Calculated properties

Task: estimate the LAK on r2SCAN geometries result for a Zn atom (neighbours O at 1.93, 2.06, 2.18 and 2.30 Å; H at 1.78 Å; nearest metal Zn at 2.82 Å; 1.78 Å from the defect) at an O vacancy holding one H (charge 0; as H on metal; the missing O was bonded to 1 Ga and 2 Zn; nearest metals Ga at 1.8 Å, Zn at 1.9 Å, Zn at 2.1 Å, Zn at 2.8 Å and Zn at 3.8 Å) in low-density amorphous InGaZnO4 (5.24 g/cm³) (remark: not checked against measurements; a learned potential made the glass; it may ionize in a larger cell; the isotropic part lacks core polarization; this form is never the stable one in HSE06).
Answer: isotropic part of the ⁶⁷Zn hyperfine interaction 53.4 MHz, smallest-magnitude principal component of the zinc-67 hyperfine interaction 50.6 MHz, ⁶⁷Zn hyperfine tensor eigenvalue of second-largest magnitude 51.2 MHz and ⁶⁷Zn hyperfine principal value (largest in magnitude) 58.5 MHz

Task: estimate the rev-vdW-DF2//r2SCAN+rVV10 result for the reaction 1/2 Cl2(g) → Cl(surface) on Cl adsorbed on clean Cu(111), coverage 18.2 nm⁻² (0.66 nm² cell) (remark: r2SCAN+rVV10 missed its lab check; a rebuilt layer, which a real surface needn't reach; r2SCAN+rVV10's magnetism here may be an artefact).
Answer: mean ΔE_rxn from zero up to this coverage -1.30 eV and average reaction energy from 13.7 per nm² to this coverage -1.02 eV

Q: What does r2SCAN ΔSCF give for C substituting for O paired with a H interstitial defect in alpha-aluminium oxide (space group R-3c) (charge +3, atom: C with 1 H at 1.06 Å, 2 O at 1.47 to 1.51 Å and 2 Al at 2.14 to 2.25 Å, part of the defect) (remark: such values missed their lab check; less sure, as charge may have moved towards the hole)?
A: The C 1s binding energy minus that of carbon substituting for aluminum in charge state +1 is -3.27 eV and the core-hole screening contribution to the C 1s binding-energy shift with respect to substitutional C_Al with charge +1 is -0.30 eV.

Task: estimate the ωB97M-V//ωB97X-D3(BJ) result for the reaction CH2CN(g) + e⁻ → CN⁻(g) + CH2(g) (parent molecule: cyanomethyl radical) (remark: not checked against measurements).
Answer: thermochemical threshold Eth(0 K) 1.99 eV

Q: What does PBEsol on r2SCAN+rVV10 geometries give for a free-standing (110) slab of polar orthorhombic (Pca21) ZrO2 with 8 cation layers (polar axis c, with 5 H2O taken up on each face per 37 Å² cell) (remark: the same calculation in r2SCAN+rVV10 missed its lab check)?
A: The specific surface energy (mean of both faces, relative to the crystal and free H2O at 0 K) is -1.00 J m⁻² and the ΔE per adsorbed H2O with respect to the clean film (negative when adsorption is favored) is -1.173 eV.

Q: What does PBEsol give for gadolinium-doped wurtzite GaN (8.33% of cation sites) ((0001) film at +3% biaxial strain, one quasi-random Ga44Gd4N48 cell, single domain) (remark: not checked against measurements)?
A: The elastic stiffness C11 is 261 GPa, the elastic stiffness C12 is 90 GPa, the elastic stiffness C13 is 89 GPa, the elastic stiffness C33 is 274 GPa and the elastic stiffness C44 is 87 GPa.

Task: estimate the ωB97M-V/SMD//B3LYP-D4 with 12 explicit outer waters and a learned potential's vibrations result for the aqueous conversion of [TiF3(OH)2]⁻ (trigonal bipyramidal, singlet) to [TiF3(OH)2(H2O)]⁻ (octahedral, singlet) (balanced by liquid water) (remark: not checked against measurements; unsure by about 10 kJ/mol).
Answer: standard Gibbs energy difference (products − reactants) at 25 °C 0.0 kJ/mol

Q: What does PBEsol ΔSCF on r2SCAN+rVV10 geometries give for a C atom (bonded to 3 H and N; one of 6 alike) of intact adsorbed ZrCp(NMe2)3 on bare (110)-oriented molybdenum surface (coverage 0.89 per nm²) (remark: not checked against measurements)?
A: The C 1s core-level shift (CLS) referenced to C bonded to 3 H and N in a free ZrCp(NMe2)3 molecule, with the adsorbate-free substrate's work function added is -0.37 eV.

Q: What does r²SCAN give for a free-standing 1.73 nm diameter [111] nanowire of Ta (space group Im-3m) (37 atoms per repeat, 300 K, current along the wire) (remark: not checked against measurements; magnetic here, unlike the bulk, perhaps spuriously; functionals differ widely on its moments; its moments gain little, and may vanish with more k-points; the k-mesh may miscount a channel)?
A: The Sharvin conductance is 20.6 G₀, the conductance per unit cross-section in the ballistic limit is 0.682 ×10¹⁵ S/m², the ballistic conductance per area normalized to the bulk value is 0.400, the ratio of electrical conductivity to that of the bulk for a common constant relaxation time is 0.198 and the fraction of the ballistic conductance carried by the more conductive spin channel is 50 %.

Q: What does LAK on r2SCAN geometries give for a Zn atom (neighbours O at 1.91, 1.91 and 1.93 Å; H at 1.66 Å; nearest metal In at 2.87 Å; 1.66 Å from the defect) at interstitial H (charge -1; as H on metal; nearest metals Zn at 1.7 Å, In at 2.0 Å, Zn at 2.7 Å, In at 2.8 Å and In at 3.2 Å) in amorphous ternary oxide containing indium and zinc in a mole ratio of 2 to 1 (remark: such values missed their lab check; a learned potential made the glass; usually not the lowest form at this charge)?
A: The ⁶⁷Zn quadrupolar coupling constant C_Q is 16.5 MHz and the electric-field-gradient (EFG) asymmetry η is 0.54.

Q: What does B2GP-PLYP-D3(BJ)//ωB97X-D3(BJ) give for the gas-phase dissociation Ta(NtBu)(OH)3 → Ta(NtBu)(OH)2 + OH (remark: not checked against measurements)?
A: The bond dissociation energy at 0 K is 5.46 eV.

Q: What does r2SCAN+rVV10 give for a lone Mg ad-atom on Ru(0001) (remark: this method missed its lab check on barriers; the program warned about an electronic state)?
A: The Ed (hopping, easiest direction) is 0.064 eV.